{"compound": "Ta2O5", "space_group": "Pbam", "system": "-1% uniaxial strain along [100]", "method": "r2SCAN", "electron effective mass [electron masses]": 0.73}
{"compound": "Zn₂SnPbW₂O₁₂", "space_group": "P3̄, #147", "method": "r2SCAN", "volume [Å³ per atom]": 11.5}